formula & system & functional & remark & ⁷¹Ga QCC (C_Q) [MHz] \\
\hline
amorphous InGaZnO4 of low density (4.75 g/cm³) & Ga atom (bonded to 4 O; 3.78 Å from the defect) at interstitial H (charge +1; as a hydroxyl; nearest metals In at 2.5 Å, In at 2.6 Å, In at 2.7 Å, Zn at 2.9 Å and Ga at 3.2 Å) & LAK on r²SCAN geometries & such values missed their lab check; a learned potential made the glass; the sign means little, as η is near 1 & 18.9 \\